formula & symmetry & method & remark & result \\
\hline
ferberite (WFeO4) & - & HSE & - & computed minimum direct energy gap 2.24 eV; computed band-gap energy (incl. SOC) 2.18 eV \\
BaLa3Ni2O8 & Amm2 & HSE & - & computed minimum direct energy gap 1.46 eV \\
SrICl & No. 11 & HSE & - & computed minimum direct energy gap 5.39 eV; computed band-gap energy (incl. SOC) 5.06 eV; computed spin-orbit-corrected direct band-gap energy 5.07 eV \\
RuNa6F12 & No. 2 & HSE & - & computed minimum direct energy gap 2.42 eV \\
VNiAg2Se4 & No. 111 & HSE & - & computed minimum direct energy gap 1.38 eV \\
ZrZnCs2S4 & No. 70 & HSE & - & computed minimum direct energy gap 4.07 eV; computed band-gap energy (incl. SOC) 4.07 eV \\
Al2CaSrSi2N6 & No. 1 & HSE & - & computed minimum direct energy gap 4.63 eV; computed band-gap energy (incl. SOC) 4.63 eV \\
Cu2ErTbO4 & No. 164 & r²SCAN & 4f levels left out & computed minimum direct energy gap 3.01 eV \\
C4H5N2SCl & Cmcm & HSE & - & computed minimum direct energy gap 2.95 eV; computed band-gap energy (incl. SOC) 2.95 eV \\
CuLu3O6 & No. 2 & HSE & - & computed minimum direct energy gap 2.34 eV; computed band-gap energy (incl. SOC) 1.82 eV \\
GdRb5O4 & No. 59 & HSE & - & computed minimum direct energy gap 3.04 eV \\
PbYCuTe3 & Cmcm & HSE & - & computed minimum direct energy gap 1.56 eV; computed band-gap energy (incl. SOC) 0.69 eV; computed spin-orbit-corrected direct band-gap energy 1.24 eV \\
CaWSbO6 & C2/c & HSE & - & computed minimum direct energy gap 1.64 eV \\
ThI2Br2 & No. 12 & HSE & - & computed minimum direct energy gap 3.85 eV; computed band-gap energy (incl. SOC) 3.54 eV; computed spin-orbit-corrected direct band-gap energy 3.68 eV \\
C16H11NOS & Cc & HSE & - & computed minimum direct energy gap 3.20 eV; computed band-gap energy (incl. SOC) 3.15 eV \\
AmCsSe2 & No. 194 & HSE & - & computed minimum direct energy gap 1.60 eV \\
LuNa3Si2O7 & No. 176 & HSE & - & computed minimum direct energy gap 5.71 eV; computed band-gap energy (incl. SOC) 5.54 eV \\
C18H15AlCl3P & No. 2 & HSE & - & computed minimum direct energy gap 4.94 eV; computed band-gap energy (incl. SOC) 4.89 eV \\
In2PdNa3O6 & No. 12 & HSE & - & computed minimum direct energy gap 2.12 eV \\
(NH4)2TcCl6 & Fm-3m & HSE & - & computed minimum direct energy gap 3.24 eV \\
PuF4 & No. 69 & HSE & - & computed minimum direct energy gap 3.97 eV \\
Sr2CsCl5 & No. 71 & HSE & - & computed minimum direct energy gap 6.20 eV; computed band-gap energy (incl. SOC) 6.19 eV \\
V2Ba3O7 & No. 139 & GW (G0W0 from HSE06) & - & computed minimum direct energy gap 2.51 eV; computed band-gap energy (incl. SOC) 2.39 eV; QP renormalization factor Z_VBM 0.74; Z_CBM 0.75 \\
Ca2PN3 & Cmce & HSE & - & computed minimum direct energy gap 3.94 eV; computed band-gap energy (incl. SOC) 3.90 eV \\